Simulation summary

1. solid Pb(C9H16NS2)2 (C9H16NS2 has SMILES CCN(C(=S)[S-])C1CCCCC1), 2 formula units per primitive cell of the P-1 molecular crystal: r²SCAN-D4//rev-vdW-DF2 (remark: the same calculation in rev-vdW-DF2 missed its lab check on differences between like compounds) static sublimation energy (no vibrations) 177.4 kJ/mol, sublimation enthalpy at 298 K 175.1 kJ/mol, D4 dispersion part of the static sublimation energy 106.4 kJ/mol
2. solid Os(C5Me5)(C10H11) (C10H11 has SMILES [CH2-]C(C)=Cc1ccccc1), hypothetical molecular crystal isostructural with its ruthenium counterpart, space group P21/c, 4 formula units per primitive cell: rev-vdW-DF2 (remark: this method missed its lab check on differences between like compounds; this functional's sublimation energies depend on the pseudopotentials) static sublimation energy (no vibrations) 121.1 kJ/mol, sublimation enthalpy at 298 K (estimated as the static energy minus 2RT) 116.1 kJ/mol, energy to separate the crystal into unrelaxed molecules 123.6 kJ/mol, energy change of a free molecule on relaxing from its shape in the crystal -2.5 kJ/mol